Calculated properties

We ran optB86b-vdW on a PtSSe/HfS2 van der Waals bilayer sliding from AbC AbC to AbC BcA stacking, upper PtSSe layer with Se facing HfS2, S facing vacuum and Pt in between (atomic planes listed from the bottom, A/B/C for anions, layers strained to share one in-plane unit cell) (remark: not checked against measurements; sensitive to the choice of valence shells) and found that its interlayer binding energy for AbC AbC stacking is 22.04 meV/Å^2, its ΔE_slide out of AbC AbC stacking is 24.81 meV per unit cell, its ΔE_b/A for sliding out of AbC AbC stacking is 2.188 meV/Å^2, its sliding barrier relative to AbC BcA stacking is 7.79 meV per unit cell and its max. interlayer shear stress τ_max leaving AbC AbC stacking order is 472 MPa.